First-principles data

crystal	symmetry	method	result
Cs2VO4H	Cmc21	r²SCAN + SOC	valence-band spin splitting 11 meV; spin splitting of the conduction band 2 meV
C12H14N2O5	P-1	r²SCAN + SOC	valence-band spin splitting 0.00 meV; valence-band linear Rashba/Dresselhaus spin-splitting coefficient 0.00 eV Å; spin splitting of the conduction band 0.00 meV; spin-splitting parameter α of the conduction band 0.00 eV Å
Rb2ThCl4F2	C2/m	r²SCAN + SOC	valence-band spin splitting 0.00 meV; valence-band linear Rashba/Dresselhaus spin-splitting coefficient 0.00 eV Å; spin splitting of the conduction band 0.00 meV; spin-splitting parameter α of the conduction band 0.00 eV Å
CoAlCl6	C2	r²SCAN + SOC	valence-band spin splitting 34 meV; spin splitting of the conduction band 0.00 meV